Computed values

[r²SCAN] AuSn4InSb4 (No. 3) (remark: doubtful: it includes the strain energy of another functional's geometry): formation energy = 0.14 eV per atom
[BEEF-vdW] CrCo2PtN (No. 123) (remark: doubtful): volume = 11.4 Å³ per atom
[r²SCAN] Al5PSb4 (No. 160), biaxially strained by +1.5% in the (0001) plane: volume = 28.3 Å³ per atom
[HSE12s] Li2ZnSiS2Te2 (No. 5): computed smallest direct gap = 2.700 eV, median energy of the optical transitions = 6.368 eV
[r2SCAN+D3(BJ)] VWS3Se (P3m1): density of states within about 0.4 eV of the Fermi level = 0.186 states/eV per atom, spin polarisation near the Fermi level = -43.88 %, largest spin moment on one atom = 1.017 μB
[GW (G₀W₀@PBEsol)] Sn4Se3SC4N4F4 (No. 6), biaxially strained by -0.75% in the (001) plane: computed band gap = 3.83 eV
[LMBJ] Li2Ga2SiS6 (Cc), on the lattice of Li2In2SiS6: computed band gap = 3.80 eV
[LDA] CaTa7O9 (No. 123), cell parameters taken from BaTa7O9: computed band gap = 0.00 eV
[PBEsol] Au2Ag2Ga (No. 127): formation energy = -0.02 eV per atom
[PBEsol] LiBi4Nb3O14 (No. 15): lowest optical phonon at the zone centre (negative if imaginary) = 44.72 cm⁻¹, mean electronic relative permittivity = 6.529, long-wavelength refractive index (mean over directions) = 2.555
[HSE06] Hg4Se3Te (No. 160), biaxially strained by +2% in the (0001) plane: computed band gap = 0.00 eV
[rev-vdW-DF2] W2Sn3SSe9 (No. 156): formation energy = -0.25 eV per atom